DFT results

Compound, Symmetry, Method, Result
tetragonal TcRb2Br4Cl2, I4/mmm, r2SCAN+rVV10, average net Bader charge per Rb atom 0.87 e; average net Bader charge per Tc atom 1.53 e; average net Bader charge per Br atom -0.52 e; average net Bader charge per Cl atom -0.59 e
CDW phase of 1T-TiSe2, -, r2SCAN+rVV10, average net Bader charge per Ti atom 1.71 e; average net Bader charge per Se atom -0.85 e
cubic Ru6Pa2P, Fm-3m, DFT (r2SCAN), average net Bader charge per Pa atom 1.60 e; average net Bader charge per Ru atom -0.51 e; average net Bader charge per P atom -0.17 e
Ba2MnPt4Sn3, P-4m2, DFT (r2SCAN), average net Bader charge per Ba atom 1.31 e; average net Bader charge per Mn atom 0.80 e; average net Bader charge per Pt atom -1.24 e; average net Bader charge per Sn atom 0.51 e
rhombohedral Ca3PbC4O12, R32, DFT (r2SCAN), average net Bader charge per Ca atom 1.67 e; average net Bader charge per Pb atom 1.53 e; average net Bader charge per C atom 2.37 e; average net Bader charge per O atom -1.34 e
AmTaO2N, Ama2, DFT (r2SCAN), average net Bader charge per Am atom 1.68 e; average net Bader charge per Ta atom 2.72 e; average net Bader charge per O atom -1.37 e; average net Bader charge per N atom -1.66 e
tetragonal ZnMgBa2Sb4, I-4m2, r2SCAN+rVV10, average net Bader charge per Ba atom 1.28 e; average net Bader charge per Mg atom 1.58 e; average net Bader charge per Zn atom 0.18 e; average net Bader charge per Sb atom -1.08 e
rhombohedral TlCsO2, R-3m, DFT (r2SCAN), average net Bader charge per Cs atom 0.82 e; average net Bader charge per Tl atom 1.49 e; average net Bader charge per O atom -1.15 e
tetragonal Al4Au3Y2Ge, P-4m2, DFT (r2SCAN), average net Bader charge per Y atom 1.74 e; average net Bader charge per Au atom -2.94 e; average net Bader charge per Al atom 1.67 e; average net Bader charge per Ge atom -1.34 e
hexagonal Mn6Mo6P7, P-6, DFT (r2SCAN), average net Bader charge per Mo atom 0.68 e; average net Bader charge per Mn atom 0.68 e; average net Bader charge per P atom -1.16 e
Sc5RhAl4, P4/mmm, DFT (r2SCAN), average net Bader charge per Sc atom 1.36 e; average net Bader charge per Rh atom -1.88 e; average net Bader charge per Al atom -1.23 e
tetragonal Pt9NiFe2, P4/mmm, DFT (r2SCAN), average net Bader charge per Fe atom 1.05 e; average net Bader charge per Ni atom 0.51 e; average net Bader charge per Pt atom -0.29 e
tetragonal GaRu4Y5, P4/mmm, DFT (r2SCAN), average net Bader charge per Y atom 1.51 e; average net Bader charge per Ru atom -1.59 e; average net Bader charge per Ga atom -1.18 e
cubic Ga12PdSc4, Im-3m, DFT (r2SCAN), average net Bader charge per Sc atom 1.47 e; average net Bader charge per Pd atom -0.93 e; average net Bader charge per Ga atom -0.41 e
hexagonal SnCaBa, P-62m, DFT (r2SCAN), average net Bader charge per Ba atom 1.15 e; average net Bader charge per Ca atom 1.29 e; average net Bader charge per Sn atom -2.45 e
rhombohedral Ta3ZrCa4N8, R-3m, DFT (r2SCAN), average net Bader charge per Ca atom 1.38 e; average net Bader charge per Zr atom 2.21 e; average net Bader charge per Ta atom 2.34 e; average net Bader charge per N atom -1.84 e